First-principles data

At the Tersoff (force field) level, 15R-SiC [R3m, No. 160] (+1.5% shear strain between [0001] and [11-20]) shows a strain energy of 1.161 meV atom⁻¹ and a shear stress of 2.394 GPa.
According to r2SCAN+D4, In2PAs [I-42d, No. 122] (+1.5% uniaxial strain along [001]) has a strain energy of 1.059 meV atom⁻¹ and a σ_uniaxial (tensile > 0) of 0.859 GPa.
According to Tersoff (force field), Ge2Si3 [R3m, No. 160] (-1.2% biaxial strain in the (0001) plane) has a strain energy of 3.913 meV atom⁻¹ and an average in-plane stress (tensile positive) of -2.523 GPa.
At the RPBE level, AlGaSb2 [P-4m2, No. 115] (-3% biaxial strain in the (001) plane, other dimensions held) shows a strain energy of 19.09 meV atom⁻¹ and an average in-plane stress (tensile positive) of -3.520 GPa.
At the SevenNet-0 (machine-learned potential) level, a free-standing 2D crystal of Sb2Se2Te (-0.8% biaxial strain in its plane) shows a strain energy of 0.714 meV atom⁻¹ and an avg. in-plane σ2D (tension > 0) of -0.477 N/m.
According to DFT (LDA), wurtzite MgTe [P6_3mc, No. 186] (-1.2% biaxial strain in the (0001) plane) has a strain energy of 1.915 meV atom⁻¹ and an average in-plane stress (tensile positive) of -0.783 GPa.
At the PET-OMAD-S (machine-learned potential) level, anhydrite (CaSO4) [Cmcm] (-0.5% biaxial strain in the (100) plane) shows a strain energy of 0.345 meV atom⁻¹ and an average in-plane stress (tensile positive) of -0.875 GPa.
According to MACE-MPA-0 (machine-learned potential), CuPt3 [Pmmm, No. 47] (+1.2% uniaxial strain along [001]) has a strain energy of 1.182 meV atom⁻¹ and a σ_uniaxial (tensile > 0) of 2.050 GPa.